DFT results

When mode I cleavage on (100) in ruthenium oxide (RuO2) in P42/mnm (rutile phase, oxygen termination on both faces, cut through a 0.50 Å interlayer gap) is calculated with PBEsol on rescaled r²SCAN geometries (remark: not checked against measurements; alternating moments, which are left out, would lower it), the unrelaxed cleavage energy (total for both faces) is 4.14 J/m2 and the ideal cleavage strength (rigid separation, estimated at the opening where the r2SCAN stress peaks) is 36.8 GPa.

We ran LAK on r²SCAN geometries on an O atom (bonded to 3 In and 1 Zn at 2.11 to 2.23 Å) in amorphous ternary oxide containing indium and zinc in a mole ratio of 5 to 1 (melt-quench model no. 6, without defects) (remark: such values missed their lab check; a learned potential made the glass) and found that its NQCC C_Q for ¹⁷O is 2.79 MHz.

We ran r²SCAN+rVV10 on the reaction O-H* + O-InMe2* → (O)2InMe* + CH4 (later ligand exchange; following O-H* + InMe3 → O-InMe2* + CH4; the grafted In is bonded to two O of the surface) on hydroxylated m-HfO2(001) slab carrying 7.6 bridging OH groups per square nanometre (cell area 1.06 nm²) (remark: charges from the smooth valence density) and found that its net Bader charge of the reacting O at the TS is -1.29 e, its net Bader charge of the reacting H at the TS is 0.43 e, its net Bader charge of the reacting In at the TS is 1.59 e and its net Bader charge of the reacting C at the TS is -0.46 e.

We ran DD-r²SCAN on sulfur at a substitutional site adjacent to a lattice vacancy (SGe–VGe) in Ge (total magnetic moment 1 μB for q = -1 and 0 μB for q = -2) (remark: less sure for a partly filled level; depends on the cell's size; from an extrapolated curve; such barriers missed their lab check, and real ones can be far lower) and found that its classical electron-capture energy barrier from the crossing of the configuration-coordinate curves, initial charge -1 is 0.16 eV.

We ran HSE06 on r²SCAN geometries on a Zn atom (bonded to 4 O; 3.38 Å from the defect) (the higher in coupling of 2 such) at an O vacancy holding one H (charge +1; as H on metal; the missing O was bonded to 1 Ga and 2 Zn; nearest metals Ga at 1.8 Å, Zn at 1.9 Å, Zn at 2.4 Å, Zn at 3.3 Å and Zn at 3.4 Å) in amorphous ternary oxide containing gallium and zinc in a mole ratio of 1 to 2 (remark: such values missed their lab check; a learned potential made the glass) and found that its QCC C_Q for Zn-67 is 32.9 MHz.

We ran PBEsol ΔSCF on r²SCAN+rVV10 geometries on a C atom (in C12H10Co2O6; bonded to H, C and 2 Co) of reacted dicobalt hexacarbonyl tert-butylacetylene (rearranged) on bare monoclinic-phase ZrO2 (-111) substrate (adsorption density 0.75 nm⁻²) (remark: not checked against measurements; other products may be lower) and found that its core-level C 1s binding-energy shift (relative to C bonded to H, C and 2 Co in gaseous CCTBA) is -0.29 eV.

We ran DFT-r2SCAN on cleavage fracture along a (111) sheet of H_i defects in Rh in Fm-3m (hydrogen sheet concentration 15.99/nm², equivalent to 1 in each primitive planar cell, neutral supercell, to be split at an interlayer distance of 2.19 Å, H in the still intact crystal) and found that its Bader charge on H is -0.08 e, its d_min(H-Rh) is 1.97 Å and its elongation along the sheet normal is 0.26 Å.

We ran rev-vdW-DF2 on Hf(HF)NF2 on the Hf/N-terminated (100) surface of HfN (remark: this method missed its lab check) and found that its formation energy referenced to solid Hf and gas-phase HF, NH3 and H2 is -5.89 eV.

When O interstitial near the amorphous SiO2/amorphous InGaZnO4 interface (5.1 Å from interface 1 on the amorphous InGaZnO4 side, 1 O neighbours at q = +2, 1 Ga, 1 In and 1 Zn neighbours at q = 0) is calculated with DFT-HSE06 (remark: one site in one model; its depth differs with its charge), the net spin magnetic moment in charge state +1 is 1 μB, the nearest-neighbor distance of the O atom, to O, charge state +1 is 1.289 Å, the net atomic charge on the O atom from IAO population analysis, charge state +1 is -0.24 e and the Hirshfeld spin moment of the O atom carrying the most spin, charge state +1 is 0.48 μB.

We ran r²SCAN on HSE06 geometries on an arsenic-on-gallium antisite adjacent to a missing gallium atom (AsGa–VGa) in gallium arsenide (GaAs) (charge -2, spin 1/2, about Cs symmetry, nucleus: Ga with 4 As at 2.45 to 2.46 Å, 10.23 Å from the atom with the most spin, mean of 2 alike) (remark: the isotropic part lacks core polarization; in a test radical the isotropic part was over 25% off the all-electron value) and found that its isotropic hyperfine parameter a(⁶⁹Ga) is 53.5 MHz and its axial hyperfine coupling constant b of ⁶⁹Ga (with A∥ = a + 2b) is 1.47 MHz.

When an O atom (bonded to 1 H at 1.00 Å, 1 Zn at 2.00 Å and 2 In at 2.12 to 2.49 Å; bonded to the added H; 6.6 Å into the amorphous In3GaZn2O8 from the other interface) at W on In's site with added H (charge +3; spin moment 1 μB; 7.0 Å into the amorphous In3GaZn2O8 from the interface) in a stack of Al2O3 on In3GaZn2O8 (both amorphous) is calculated with DFT-HSE06 (remark: one small model of the interface; includes a wider rearrangement of the stack), the ground-state intrinsic atomic orbital (IAO) charge on the oxygen atom is -0.86 e.

We ran DD-r²SCAN on a magnesium dopant on a zinc site adjacent to a nitrogen dopant on an oxygen site (MgZn–NO) in indium gallium zinc oxide (InGaZnO4) in P2/m (cation-ordered structure, O site coordinated by 2 Ga + 2 Zn (mean distance 2.03 Å), total magnetic moment 1 μB for q = 0 and 0 μB for q = -1) (remark: the pair isn't bound at some charges; such barriers missed their lab check, and real ones can be far lower) and found that its classical electron-capture energy barrier from the crossing of the configuration-coordinate curves, initial charge 0 is 0.00 eV, its Marcus activation energy for electron capture by the defect in charge state 0 is 0.00 eV and its non-radiative hole-capture barrier by Marcus theory, starting from charge state -1 is 0.44 eV.

When O-site vacancy in amorphous quaternary In–Ga–Zn–O, In:Ga:Zn = 1:3:6 (mean of the values at the individual sites) is calculated with r²SCAN + transition-state theory (remark: a learned potential made the glass; not checked against measurements), the common logarithm of the vacancy jump frequency in s⁻¹ over the lowest barrier, charge state +2, at 100 °C is 3.5 and the common logarithm of the vacancy jump frequency in s⁻¹ over the lowest barrier, charge state +2, at 250 °C is 6.2.

When a hafnium dopant on an aluminum site adjacent to the hydrogen interstitial (Hf_Al–H_i) in sapphire (Al2O3) (charge -1, spin 1/2, about C1 symmetry, nucleus: Al with 6 O at 1.83 to 1.98 Å, 3.66 Å from the atom with the most spin) is calculated with DD-PBE0 on HSE06 geometries (remark: the isotropic part lacks core polarization), the ²⁷Al Fermi contact coupling A_iso is 18.5 MHz and the axial part b of the aluminum-27 hyperfine interaction (A∥ = A_iso + 2b) is 0.83 MHz.

We ran DFT-r2SCAN on platinum diffusing by the vacancy mechanism in ScAl intermetallic in Pm-3m (on the Al sublattice, in a pair with one Al vacancy) and found that its QTAIM (Bader) net atomic charge of Pt at the saddle point is -2.57 e, its Pt magnetic moment at the saddle point is 0 μB, its transition-state relaxation volume is 5.6 Å3, its minimum Pt-Sc distance at the transition state is 2.76 Å and its minimum Pt-Al distance at the transition state is 3.08 Å.

When an yttrium dopant on a lanthanum site adjacent to interstitial oxygen (Y_La–O_i) in A-type La2O3 (most stable configuration of each charge state) is calculated with DFT-r2SCAN (remark: not checked against measurements), the algebraically smallest eigenvalue of Pij, the elastic dipole tensor, in the 0 charge state (positive if the crystal expands) is 0.1 eV, the second-largest principal component of the elastic dipole tensor for charge state 0 (positive if the defect expands the lattice) is 4.0 eV and the largest principal value of the elastic dipole tensor in charge state 0 (positive for lattice expansion) is 9.6 eV.

When zinc blende AlN with Be on 8.33% of the cation sites and Si on 8.33% of the cation sites (stress-free, one quasi-random Al40Be4Si4N48 cell) is calculated with DFT (LDA) (remark: not checked against measurements), the energy relative to the wurtzite-type (B4) structure is 16.9 meV per formula unit.

When a tantalum dopant on a hafnium site adjacent to an yttrium dopant on a zirconium site (TaHf–YZr) in ordered Hf0.5Zr0.5O2 in Pc (polar orthorhombic phase, Hf and Zr in alternate (001) planes, charge +1, spin 1/2, about C1 symmetry, nucleus: Ta with 7 O at 1.92 to 2.26 Å, part of the defect, 4.84 Å from the atom with the most spin) is calculated with r²SCAN on HSE06 geometries (remark: transition-metal guests' couplings missed their lab check; a lower, rearranged state exists; the isotropic part lacks core polarization; in a test radical the isotropic part was over 25% off the all-electron value), the ¹⁸¹Ta anisotropic hyperfine parameter b (A∥ = a + 2b) is 0.20 MHz.

When a mercury dopant on a silicon site (HgSi) in 4H-CSi in P63mc (at the h site of the Si sublattice in 4H, 0 charge state, total spin 1, near-Cs symmetry) is calculated with DFT-HSE06 (remark: such values missed their lab check; not corrected for spin contamination; values under 150 MHz may be the supercell's), the axial ZFS DSS from the spin-spin interaction alone is 1787 MHz and the spin-spin ZFS parameter abs(ESS) is 1 MHz.

When an isolated Mo adatom on Ti(0001) under 3% biaxial tensile strain is calculated with transition-state theory on RPBE with PBEsol's prefactor (remark: not checked against measurements; functionals disagree on its spin), the single-path hopping rate in the most favourable direction at 25 °C is 6.1e+09 s⁻¹, the single-path hopping rate in the most favourable direction at 100 °C is 1.9e+10 s⁻¹ and the single-path hopping rate in the most favourable direction at 250 °C is 7e+10 s⁻¹.

When interstitial bromine diffusion in Pd in Fm-3m is calculated with RPBE + harmonic transition-state theory on rescaled r²SCAN geometries and vibrations (remark: not checked against measurements; run without spin, though r2SCAN would give the crystal moments; the small cell strains the interstitial, raising its energy; the small cell strains the saddle, raising its energy; the barrier differs much at the rougher settings that chose the path; most of the impurity would be trapped at vacancies, so a measured diffusivity would be lower), the common logarithm of the diffusion constant in m² s⁻¹ at 100 °C is -11.2, the common logarithm of the diffusion constant in m² s⁻¹ at 400 °C is -8.8, the common logarithm of the diffusion constant in m² s⁻¹ at 800 °C is -7.7, the effective activation energy of diffusivity, −kB d(ln D)/d(1/T), at 400 °C is 0.40 eV and the log10 of the diffusion pre-exponential factor D0 (m²/s) at 400 °C is -5.8.

When a copper dopant on a zinc site (CuZn) in zinc oxide (ZnO) (charge state +1, 2 unpaired electrons, free-carrier scattering neglected, defect concentration 1 × 10²⁰ cm⁻³) is calculated with r²SCAN + T-matrix and Boltzmann transport (remark: this method missed its lab check on dopants that give free carriers; leaves out scattering by the defect's spin or reorientation; the change in the bonds probably reaches beyond the atoms calculated; the longest shear waves are probably too slow; sensitive to a small gap between the defect's levels), the mode-averaged phonon scattering rate at 0.5 THz due solely to defect-induced mass disorder is 9.7e-06 ns⁻¹ and the mode-averaged phonon scattering rate at 1 THz due solely to defect-induced mass disorder is 0.00015 ns⁻¹.

We ran harmonic transition-state theory on rev-vdW-DF2 on the reaction CH3CCH* → CH3CC* + H* on Al/Cu-terminated η2-CuAl(001) (axes b < c < a) (remark: this method missed its lab check on barriers) and found that its log10 of the forward rate constant in s⁻¹ at 200 °C is -2.3, its log10 of the forward rate constant in s⁻¹ at 300 °C is 0.4, its log10 of the forward rate constant in s⁻¹ at 400 °C is 2.3, its log₁₀(k_−1/s⁻¹), reverse step, per site with θ = 1 for each reacting adsorbate, T = 300 °C is 5.3 and its common logarithm of the reaction probability per molecule striking the surface from the gas at 300 °C is -0.3.

When an yttrium dopant on an aluminum site adjacent to a zirconium dopant on an aluminum site (YAl–ZrAl) in aluminum nitride (AlN) (charge -1, spin 1, about Cs symmetry, nucleus: Zr with 5 N at 2.10 to 2.79 Å, part of the defect and with the most spin) is calculated with PBEsol on HSE06 geometries (remark: sensitive to the k-mesh), the ∫(ρ↑ − ρ↓) dV over the atom's Voronoi cell is 0.822 electrons.